Simulation summary

Crystal; Case; Functional; Remark; Result
F-terminated m-HfO2(-111) (18.3 F nm⁻²); ligand transfer F* + PCl3 → Cl* + PFCl2, which hands Cl to a top Hf atom (originally bonded to 5 F and 3 O), 1.31 nm² slab cell; RPBE//r2SCAN+rVV10; "not checked against measurements; the starting site has a lower form; the surface is metastable, as it has a lower form"; "adsorption energy E_ads prior to reaction, with negative values for exothermic adsorption 0.61 eV; reaction energy to the adsorbed products, referenced to the separated reactants, excluding desorption 1.51 eV; reaction energy ΔE = E(separated products) − E(separated reactants), lowest-energy surface structure found 0.33 eV"
hydroxylated rutile SnO2(110), with 4.7 terminal OH and 4.7 bridging OH per nm²; reaction OH* + phenol → OPh* + H2O (surface group's replacement), 1.29 nm² cell; HSE06-D3(BJ)//r2SCAN+rVV10; "not checked against measurements; sensitive to the slab's thickness"; "E_ads of the unreacted molecule (negative = bound) -0.94 eV; net reaction energy including product desorption, from separated reactants to separated products -0.07 eV; overall reaction energy at the best site found, separated reactants to separated products -0.14 eV; reaction energy to the adsorbed product state, referenced to the separated reactants, before desorption -0.78 eV; energy cost of desorbing the gaseous product from the surface 0.71 eV"
TiN(111) capped by a complete NH layer occupying the next N layer's sites; reaction N-H* + GaMe3 → N-GaMe2* + CH4 (first ligand exchange), in-plane supercell area 0.93 nm²; RPBE//r2SCAN+rVV10; not checked against measurements; "E_ads of the unreacted molecule (negative = bound) 0.37 eV; net reaction energy including product desorption, from separated reactants to separated products -0.29 eV; reaction energy to the adsorbed product state, referenced to the separated reactants, before desorption -0.16 eV; energy cost of desorbing the gaseous product from the surface -0.13 eV"
otherwise H-covered Si(001)-2×1 with rebonded SB steps; reaction SiH3CH3(g) → SiH3* + CH3* (dissociative adsorption) at the two atoms of the upper terrace's last dimer (bare Si and bare Si), 4.73 nm² cell; HSE06-D3(BJ)//r2SCAN+rVV10 with a CCSD(T) cluster correction; "not checked against measurements; a bare dimer is flat rather than buckled in some state"; "E_ads of the unreacted molecule (negative = bound) -0.23 eV; E_rxn (product vs. separated reactants) -2.23 eV"
otherwise H-covered 4H-SiC(0001) with bilayer steps; "reaction Al(CH3)3(g) → Al(CH3)2* + CH3* (dissociative adsorption; Al(CH3)2 goes to the C atom and CH3 to the Si atom) at an atom of a step's edge and a top atom bonded to it (bare C and bare Si), 2.62 nm² cell"; rev-vdW-DF2//r2SCAN+rVV10; not checked against measurements; E_ads of the unreacted molecule (negative = bound) -0.45 eV
bare RuO2(110); reaction ZnEt2 → ZnEt* + Et* (dissociative adsorption), 1.18 nm² cell; RPBE//r2SCAN+rVV10; "not checked against measurements; its electronic state is in doubt; r2SCAN+rVV10's magnetism here may be an artefact"; "E_ads of the unreacted molecule (negative = bound) 0.28 eV; E_rxn (product vs. separated reactants) -0.20 eV; reaction energy ΔE, separated reactants → product, at the most favorable site found -1.13 eV"
Ge(100)-(2×1), with one Br on each dimer atom; "etch step (*Ge)2GeBr2 + H2O(g) → (*Ge)GeBr2(OH) + *GeH (H2O breaking the Ge-Ge back bond; once the site has reacted with 1 Br2), 1.28 nm² cell"; HSE06-D3(BJ)//r2SCAN+rVV10; "not checked against measurements; includes the strain of a crowded layer; one ligand starts as a bridge to another atom"; adsorption energy ΔE_ads of the unreacted species (more negative = more strongly bound) -0.26 eV
(101) surface of α-cristobalite SiO2 with 4.9 Q³ silanols per nm²; "reaction O-Zr(C5H5)(NMe2)(OH)* + H2O → O-Zr(C5H5)(OH)2* + HNMe2 (co-reactant's ligand exchange; following O-H* + ZrCp(NMe2)3 → O-Zr(C5H5)(NMe2)2* + HNMe2 and then O-Zr(C5H5)(NMe2)2* + H2O → O-Zr(C5H5)(NMe2)(OH)* + HNMe2; the grafted Zr is bonded to one O of the surface), A_cell = 1.63 nm²"; HSE06-D3(BJ)//r2SCAN+rVV10 with a ωB97M-V cluster correction; not checked against measurements; "binding energy of the reactant to the surface (negative if bound) -0.71 eV; reaction energy after byproduct desorption, relative to the separated reactants -0.55 eV; ΔE_rxn from separated reactants to products still adsorbed on the surface -1.41 eV; ΔE for desorption of the volatile product 0.86 eV"
H-covered InN(000-1) surface; reaction CH3(g) + H* → CH4(g) (abstraction by a radical) at a surface N atom, 75% H coverage of the top-layer atoms, lateral cell area 1.30 nm²; RPBE//r2SCAN+rVV10; not checked against measurements; "E_ads of the unreacted molecule (negative = bound) 0.00 eV; net reaction energy including product desorption, from separated reactants to separated products -0.13 eV; reaction energy to the adsorbed product state, referenced to the separated reactants, before desorption -0.05 eV; energy cost of desorbing the gaseous product from the surface -0.08 eV"
GaF3(01-12) with one added GaF3 unit; ligand transfer F* + SiCl4 → Cl* + SiFCl3, which hands Cl to the added Ga atom (originally bonded to 6 F), 2.01 nm² slab cell; RPBE//r2SCAN+rVV10; not checked against measurements; "adsorption energy E_ads prior to reaction, with negative values for exothermic adsorption 0.47 eV; reaction energy to the adsorbed products, referenced to the separated reactants, excluding desorption 0.93 eV; reaction energy ΔE = E(separated products) − E(separated reactants), lowest-energy surface structure found -0.79 eV"
a-Al2O3 with 7.2 OH/nm²; etch step *Al + *OH + HF(g) → *Al-F + H2O(g) (HF turning OH into H2O), 1.11 nm² slab cell; ωB97M-V//r2SCAN+rVV10; "not checked against measurements; one patch of a glass that a learned potential made; other bonds change too; the surface is metastable, as it has a lower form"; "adsorption energy E_ads prior to reaction, with negative values for exothermic adsorption -0.90 eV; reaction energy ΔE = E(separated products) − E(separated reactants) 0.04 eV; reaction energy to the adsorbed products, referenced to the separated reactants, excluding desorption -0.74 eV"
otherwise hydrogen-terminated diamond(111); reaction H(g) + NH2* → NH* + H2(g) (abstraction by a radical) at a surface C atom, H adsorbed on a neighbouring C atom, 0.88 nm² slab cell; rev-vdW-DF2//r2SCAN+rVV10; not checked against measurements; "E_ads of the unreacted molecule (negative = bound) -0.17 eV; net reaction energy including product desorption, from separated reactants to separated products -0.35 eV; reaction energy to the adsorbed product state, referenced to the separated reactants, before desorption -0.41 eV; energy cost of desorbing the gaseous product from the surface 0.06 eV"
otherwise H-passivated Ge(001)-2×1 surface; "reaction B2H6(g) → BH3* + BH3(g) (dissociative adsorption; one BH3 stays on the Ga atom) at the two atoms of one dimer (bare Ge and bare Ga), in-plane supercell area 2.56 nm²"; HSE06-D3(BJ)//r2SCAN+rVV10 with a ωB97M-V cluster correction; not checked against measurements; "E_ads of the unreacted molecule (negative = bound) -0.40 eV; net reaction energy including product desorption, from separated reactants to separated products 0.58 eV"
AlN(10-10) surface with one terminal Al-F bond per top-layer Al and one terminal N-H bond per top-layer N; "etch step *Al + *NH2 + HCl(g) → *Al-Cl + NH3(g) (HCl turning NH2 into NH3; once the site has reacted with 1 HCl), A_cell = 0.93 nm²"; HSE06-D3(BJ)//r2SCAN+rVV10; not checked against measurements; adsorption energy ΔE_ads of the unreacted species (more negative = more strongly bound) -0.39 eV
clean Ge(001)-2×1; "reaction H2O(g) → OH* + H* (dissociative adsorption; OH goes to the Ge atom and H to the Sn atom) at the two atoms of one dimer (bare Ge and bare Sn), 2.56 nm² cell"; RPBE//r2SCAN+rVV10; not checked against measurements; "E_ads of the unreacted molecule (negative = bound) -0.21 eV; E_rxn (product vs. separated reactants) -0.24 eV"
anatase TiO2(001) without adsorbates; "etch step *TiF3 + HF(g) → *TiF3-F + H (on 1 OH) (HF splitting its H-F bond; once the site has reacted with 3 HF), 1.28 nm² slab cell"; HSE06-D3(BJ)//r2SCAN+rVV10; "not checked against measurements; the surface is metastable, as it has a lower form"; "adsorption energy E_ads prior to reaction, with negative values for exothermic adsorption -0.62 eV; product energy with respect to the separated reactants -0.60 eV"
H-terminated Si0.5Ge0.5(100)-(2×1) with one H per dimer atom; "etch step (*Si)GeH3 + H(g) → *Si• + GeH4(g) (H• breaking the last Ge-Si back bond, from the Ge side; once the site has reacted with 2 H2), before the step the site Ge has bonds of 1.53, 1.53 and 1.54 (to H) and 2.40 Å (to Si), of which the 2.40 Å one breaks, 1.22 nm² slab cell"; HSE06-D3(BJ)//r2SCAN+rVV10 with a ωB97M-V cluster correction; "not checked against measurements; one random arrangement of the alloy"; adsorption energy ΔE_ads of the unreacted species (more negative = more strongly bound) 0.04 eV
a-InGaZnO4 (6.9 OH/nm²); reaction O-H* + ZrCl4 → O-ZrCl3* + HCl (first ligand exchange), A_cell = 1.16 nm²; r2SCAN+rVV10; "not checked against measurements; includes a rearrangement of the surface; one patch of a glass that a learned potential made; other bonds change too"; binding energy of the reactant to the surface (negative if bound) -2.96 eV
(NH2 + H)/GaN(10-10) at a coverage of one NH2 on each surface Ga and one H on each surface N; reaction N-H* + Ti(NMe2)4 → N-Ti(NMe2)3* + HNMe2 (first ligand exchange), A_cell = 0.99 nm²; rev-vdW-DF2//r2SCAN+rVV10; not checked against measurements; "binding energy of the reactant to the surface (negative if bound) -0.65 eV; reaction energy after byproduct desorption, relative to the separated reactants -0.33 eV; ΔE_rxn from separated reactants to products still adsorbed on the surface -0.11 eV"
β-Si3N4(10-10) with surface group densities of 4.5 nm⁻² for NH2 and 4.5 nm⁻² for NH; "etch step (*N)2SiF2 + HF(g) → (*N)SiF3 + *NH (HF breaking the Si-N back bond, with a neighbouring group of the surface as the proton's relay; once the site has reacted with 1 HF), A_cell = 1.32 nm²"; r2SCAN+rVV10; not checked against measurements; "adsorption energy ΔE_ads of the unreacted species (more negative = more strongly bound) -0.93 eV; energy of reaction (infinitely separated reactants to product) -1.12 eV"
InF3(01-12); ligand transfer F* + SiHCl(CH3)2 → H* + SiFCl(CH3)2, which hands H to a top In atom (originally bonded to 6 F), 1.17 nm² cell; ωB97M-V//r2SCAN+rVV10; not checked against measurements; adsorption energy E_ads prior to reaction, with negative values for exothermic adsorption -0.39 eV
amorphous AlOF model; ligand transfer F* + GaCl3 → Cl* + GaFCl2, which hands Cl to a top Al atom (originally bonded to 4 F and 2 O), 1.39 nm² slab cell; ωB97M-V//r2SCAN+rVV10; "not checked against measurements; one site of one small amorphous model; the starting site has a lower form"; "adsorption energy E_ads prior to reaction, with negative values for exothermic adsorption -1.49 eV; reaction energy ΔE = E(separated products) − E(separated reactants) 0.65 eV"
clean (001) facet of m-WO3; etch step CH2F2(g) → CH2F (on 1 O) + F (on 1 W) (CH2F2 breaking its C-F bond), 1.08 nm² slab cell; ωB97M-V//r2SCAN+rVV10; not checked against measurements; "adsorption energy E_ads prior to reaction, with negative values for exothermic adsorption -0.61 eV; product energy with respect to the separated reactants -0.47 eV"
α-AlF3(01-12) at its fivefold-coordinated site; "ligand transfer F* + AlCl(CH3)2 → Cl* + AlF(CH3)2, which hands Cl to a top Al atom (originally bonded to 5 F; already with 2 Cl in place of as many F), 1.92 nm² slab cell"; RPBE//r2SCAN+rVV10; not checked against measurements; adsorption energy E_ads prior to reaction, with negative values for exothermic adsorption -0.95 eV